With r²SCAN, we obtain for an O atom (bonded to 1 In, 1 Ga and 1 Zn; 3.26 Å from the defect) at interstitial H (charge -1; as H on metal; nearest metals Zn at 1.7 Å, In at 1.8 Å, Ga at 3.0 Å, Zn at 3.0 Å and Ga at 3.5 Å) in non-crystalline InGaZnO<sub>4</sub> formed by cooling at 270 kelvin per picosecond (remark: such values missed their lab check; a learned potential made the glass; usually not the lowest form at this charge) a C_Q (e²qQ/h) of ¹⁷O of 5.60 MHz and an electric-field-gradient (EFG) asymmetry η of 0.55.

Calculations on an O atom (bonded to 1 In and 2 Ga; 3.10 Å from the defect) at an O vacancy holding one H (charge -1; as H on metal; the missing O was bonded to 3 In and 1 Ga; nearest metals In at 2.0 Å, Ga at 2.1 Å, In at 2.2 Å, In at 2.4 Å and Ga at 3.2 Å) in amorphous oxide of In and Ga in the atomic ratio 1:1 with r²SCAN (remark: such values missed their lab check; a learned potential made the glass; it may ionize in a larger cell; metals trap two of the electrons, and in HSE06 such forms are almost never as stable as charge +1) yield a C_Q (e²qQ/h) of ¹⁷O of 5.73 MHz and an electric-field-gradient (EFG) asymmetry η of 0.01.